c-[C(CH(CH3)2)CH2CH2CH(CH3)CH2CH2] adsorbed on Ru(0001) by r2SCAN+rVV10//rev-vdW-DF2 (remark: the same calculation in rev-vdW-DF2 missed its lab check; some starts fell apart, so it may be short-lived) -> ΔEf [CH4(g)/H2(g) reference] 6.46 eV